{"compound": "CaO", "space_group": "#221", "method": "MACE-MPA-0+D3(BJ) (machine-learned potential)", "energy relative to the rocksalt structure [meV/atom]": 414.6}
{"compound": "TiN", "space_group": "#194", "system": "initial structure: NiAs type", "method": "RPA@r2SCAN", "energy relative to the rocksalt structure [meV/atom]": 237.9}
{"compound": "SrO", "space_group": "Pm-3m", "method": "r2SCAN+D3(BJ)", "remark": "doubtful: it includes the strain energy of another functional's geometry", "energy relative to the rocksalt structure [meV/atom]": 362.8}
{"compound": "BaO", "space_group": "#194", "system": "initial structure: wurtzite", "method": "BLYP", "energy relative to the rocksalt structure [meV/atom]": 13.85}
{"compound": "SrTe", "space_group": "F-43m", "method": "r2SCANh", "remark": "doubtful: it includes the strain energy of another functional's geometry", "energy relative to the rocksalt structure [meV/atom]": 326.3}
{"compound": "SnTe", "space_group": "#194", "method": "PET-OMAD-S (machine-learned potential)", "energy relative to the rocksalt structure [meV/atom]": 167.6}
{"compound": "B3 MgO", "method": "PBEsol", "energy relative to the rocksalt structure [meV/atom]": 151.3}
{"compound": "CdO", "space_group": "#221", "method": "PET-OMAD-S (machine-learned potential)", "energy relative to the rocksalt structure [meV/atom]": 381.7}
{"compound": "RbCl", "space_group": "#160", "method": "BLYP", "energy relative to the rocksalt structure [meV/atom]": 30.87}